Simulation summary

| crystal | system | method | remark | activation barrier for moving 10 Å from the ground-state site [eV] |
|---|---|---|---|---|
| interstitial La in amorphous SnO2 | charge +3, mean over cells | HSE06 on r2SCAN geometries | not checked against measurements; a learned potential made the glass | 4.94 |